DFT results

compound; case; theory; remark; result
TiN(111), with a full layer of O in the places of the next N, and H on one O in three; "Cl atom (in Cl5Si2; bonded to Si; one of 5 alike) of the adsorbed product of the step O-H* + Si2Cl6 → O-Si(SiCl3)Cl2* + HCl (SiCl3 = trichlorosilyl), coverage 1.08 per nm²"; r²SCAN ΔSCF on r²SCAN+rVV10 geometries; "not checked against measurements; an idealized termination; the product may have lower forms"; Cl 2p3/2 BE shift, initial-state part (adsorbate-free surface WF added, reference: Cl bonded to Si in gas-phase Si2Cl6) -1.15 eV
bare Si0.5Ge0.5(100) slab with surface dimers buckled in a p(2 × 2) pattern; Cl atom (bonded to Mo, and to Si of the surface) of intact adsorbed MoO2Cl2, adsorbate coverage of 0.82 per nm²; r²SCAN ΔSCF on r²SCAN+rVV10 geometries; "not checked against measurements; one random arrangement of the alloy; at best metastable, as a reacted form is lower"; initial-state component of the Cl 2p3/2 binding energy shift with respect to Cl bound to Mo in gaseous MoO2Cl2 0.38 eV